crystal	symmetry	functional	result	measured
orthorhombic PrPt	Cmcm, orthorhombic	r2SCAN	heat of formation -1.21 eV atom⁻¹	formation enthalpy -1.072 eV/atom (298 K, high temperature calorimetry)
V2Ni3Pd2	C2/m	r2SCAN	principal component of the electric field gradient at the vanadium site 1.17 ×10²¹ V/m²; electric field gradient asymmetry η at the vanadium nucleus 0.51; absolute value of eQV_zz/h at the vanadium nucleus 1.48 MHz; highest NQR transition frequency for V 0.308 MHz; principal component of the electric field gradient at the palladium site -2.33 ×10²¹ V/m²; electric field gradient asymmetry η at the palladium nucleus 0.93	-